{"compound": "Al5 Cu1", "space_group": "P4/mmm, tetragonal", "system": "(101)-oriented surface, slab thickness = 5.4 Å", "method": "HSE", "density of states within about 0.2 eV of the Fermi level [states/eV per atom]": 0.360}
{"compound": "RbAlSbH", "space_group": "R3m", "system": "(11-20) surface, 8.7 Å film", "method": "HSE", "electron affinity [eV]": 2.31}
{"compound": "YMnFeSi2", "space_group": "I-4m2", "system": "(100) surface, 7.7 Å film", "method": "LDA", "net moment [μB/atom]": 0.56}
{"compound": "O4 Ti1 V1", "space_group": "C2/m, monoclinic", "system": "(001)-oriented surface, slab thickness = 18.5 Å", "method": "HSE", "surface energy [J/m2]": 0.69}
{"compound": "Ga2Al2PSb3", "space_group": "Cm", "system": "(010) surface, 6.3 Å film", "method": "HSE", "ionization energy [eV]": 5.31}
{"compound": "Ag1 La2 Ni1 Zn1", "space_group": "P21/m, monoclinic", "system": "(010)-oriented surface, slab thickness = 6.7 Å", "method": "GGA-PBEsol", "work function [eV]": 3.24}
{"compound": "Ga6 Pd1 Ru5", "space_group": "Immm, orthorhombic", "system": "(001)-oriented surface, slab thickness = 19.1 Å", "method": "GGA-PBEsol", "work function [eV]": 4.86}
{"compound": "S3 Sn2 Te1", "space_group": "Pm, monoclinic", "method": "rVV10", "density of states within about 0.4 eV of the Fermi level [states/eV per atom]": 0.245}